DFT results

formula & space group & system & method & remark & result \\
\hline
Ir & Fm-3m & cleavage through a sheet of Al on Ir sites in the (111) plane, 3.91 Al per nm² or 1 per 4 primitive cells of the plane, neutral cell, cut between atomic planes 2.22 Å apart & r2SCAN+rVV10 on r2SCAN geometries & not checked against measurements & energy per unit cross-sectional area to cleave into two relaxed surfaces 5.81 J/m2 \\
Fe & Im-3m & cleavage through a sheet of Si on Fe sites in the (100) plane, 3.22 Si per nm² or 1 per 4 primitive cells of the plane, neutral cell, cut between atomic planes 1.39 Å apart & RPBE on rescaled PBEsol geometries & not checked against measurements & energy per unit cross-sectional area to cleave into two relaxed surfaces 4.19 J/m2 \\
tantalum nitride (TaN) & #225 & cleavage fracture on (110) planes, cleavage through an atomic plane whose atoms are split between the two surfaces, N-terminated on one side and Ta-terminated on the other & PBEsol on rescaled r2SCAN geometries & not checked against measurements; may be of another magnetic state; in r2SCAN the structure is unstable, or nearly so, even before it's strained; may depend on the slab's thickness; the clean faces are a reconstruction, which may need heat to form; the slab may have begun to change phase, so it may depend on the thickness; the slab has begun to turn into another phase & Griffith work of fracture after relaxation in a 1×1 in-plane cell (both fracture surfaces together) 3.80 J/m2 \\
ruthenium (Ru) & #194 & (0001) cleavage with Al replacing Ru atoms at the fracture plane, Γ_Al = 7.9 nm⁻² (1 per 2 primitive 2D cells), cell charge q = 0, cleaved between atomic planes spaced by 2.13 Å & PBEsol on rescaled r2SCAN geometries & not checked against measurements; may be of another magnetic state & energy per unit cross-sectional area to cleave into two relaxed surfaces 4.99 J/m2 \\
Cu$_{3}$Pt & #221 & cleavage fracture on (111) planes, L1₂ structure, cleaved between planes 2.13 Å apart, both faces terminated by mixed Cu–Pt layers & RPBE on rescaled r2SCAN geometries & not checked against measurements & Griffith work of fracture after relaxation in a 1×1 in-plane cell (both fracture surfaces together) 2.33 J/m2; ideal work of separation W$_{sep}$ to create two unrelaxed surfaces 2.34 J/m2; peak cohesive stress in unrelaxed cleavage, approximated by the stress at r2SCAN's peak-stress opening 19.3 GPa \\
rhodium (Rh) & #225 & (111) cleavage with Ru replacing Rh atoms at the fracture plane, Γ_Ru = 4.0 nm⁻² (1 per 4 primitive 2D cells), cell charge q = 0, cleaved between atomic planes spaced by 2.19 Å & r2SCAN+rVV10 on r2SCAN geometries & not checked against measurements; may be of another magnetic state; r2SCAN probably overstates the clean faces' magnetism & energy per unit cross-sectional area to cleave into two relaxed surfaces 5.48 J/m2 \\
barium zirconate (BaZrO$_{3}$) & #221 & cleavage fracture on (100) planes, cubic perovskite, cut between planes 2.10 Å apart, Zr–O-terminated on one side and Ba–O-terminated on the other & PBEsol on rescaled r2SCAN geometries & not checked against measurements; may depend on the slab's thickness & Griffith work of fracture after relaxation in a 1×1 in-plane cell (both fracture surfaces together) 2.18 J/m2; ideal work of separation W$_{sep}$ to create two unrelaxed surfaces 2.43 J/m2 \\
Cu & Fm-3m & cleavage through a sheet of Be on Cu sites in the (100) plane, 3.92 Be per nm² or 1 per 4 primitive cells of the plane, neutral cell, cut between atomic planes 1.79 Å apart & DFT (r2SCAN) & not checked against measurements & energy per unit cross-sectional area to cleave into two relaxed surfaces 3.52 J/m2 \\
gallium oxide (Ga$_{2}$O$_{3}$) & #12 & cleavage fracture on (111) planes, β-gallia structure, a > c > b, β = 104°, cleavage between two adjacent oxygen planes separated by 1.16 Å & r2SCAN+rVV10 on r2SCAN geometries & not checked against measurements; a lower structure may be missing & Griffith work of fracture after relaxation in a 1×1 in-plane cell (both fracture surfaces together) 3.49 J/m2 \\
AlN & F-43m & cleavage on the (110) plane, cut between atomic planes 1.54 Å apart, with Al and N outermost on both sides & PBEsol on rescaled r2SCAN geometries & not checked against measurements & Griffith work of fracture after relaxation in a 1×1 in-plane cell (both fracture surfaces together) 4.87 J/m2; ideal work of separation W$_{sep}$ to create two unrelaxed surfaces 5.97 J/m2; peak cohesive stress in unrelaxed cleavage, approximated by the stress at r2SCAN's peak-stress opening 43.3 GPa \\
RuTi & #221 & cleavage fracture on (110) planes, both surfaces Ru–Ti terminated, initial interplanar distance 2.17 Å at the cleavage plane & RPBE on rescaled r2SCAN geometries & not checked against measurements & Griffith work of fracture after relaxation in a 1×1 in-plane cell (both fracture surfaces together) 4.72 J/m2; ideal work of separation W$_{sep}$ to create two unrelaxed surfaces 4.97 J/m2; peak cohesive stress in unrelaxed cleavage, approximated by the stress at r2SCAN's peak-stress opening 31.4 GPa \\
gallium arsenide (GaAs) & #216 & cleavage fracture on (111) planes, complementary Ga- and As-terminated surfaces, initial interplanar distance 2.46 Å at the cleavage plane & DFT (r2SCAN) & not checked against measurements; may depend on the slab's thickness & Griffith work of fracture after relaxation in a 1×1 in-plane cell (both fracture surfaces together) 2.67 J/m2; ideal work of separation W$_{sep}$ to create two unrelaxed surfaces 2.70 J/m2; rigid W$_{sep}$ per broken bond 2.35 eV \\